Computed values

1. hafnium(IV) silicate (I4_1/amd, no. 141), F–B complex (F_O–B_Si), in its lowest form at each charge: HSE06 (remark: the pair may not be bound; not checked against measurements) defect level E(0/-2) − Ev, hydrostatic strain with ΔV/V₀ = -1.5% 6.547 eV, defect level E(0/-2) − Ev, hydrostatic strain with ΔV/V₀ = +1.5% 6.448 eV, CTL (0/-2) referenced to the valence band edge, -2% in-plane biaxial strain on (001) 6.487 eV, CTL (0/-2) referenced to the valence band edge, +2% in-plane biaxial strain on (001) 6.497 eV, Fermi level above EV at which the stable charge state changes between 0 and -2, for the lowest-energy defect orientation at -1% strain under uniaxial stress along [100] 6.504 eV, Fermi level above EV at which the stable charge state changes between 0 and -2, for the lowest-energy defect orientation at +1% strain under uniaxial stress along [100] 6.507 eV
2. acetic acid adsorbed on hydroxylated MgO(111), with 13.1 bridging OH per nm², coverage 1.09 per nm², intact: r²SCAN+rVV10 (remark: not checked against measurements) Ead (negative values indicate attraction to the surface) -0.89 eV